{"formula": "Ca5As4P4", "sg": "C2/m", "case": "neutral As vacancy, 26-atom cell", "xc": "HSE06", "calculated maximum bandgap in the neighbourhood of the Fermi energy [eV]": 1.179, "calculated gap between the highest occupied and lowest unoccupied levels [eV]": 0.000}